First-principles data

CrI3 (space group P63/mcm)
functional: r²SCAN+U+rVV10
shear modulus: 6 GPa
Young's modulus: 16 GPa